PET-OMAD-S (machine-learned potential) run on Cs2AgBiF6 [Fm-3m] (remark: without LO-TO splitting) finished: maximum zone-center phonon frequency (no LO-TO splitting) = 448 cm⁻¹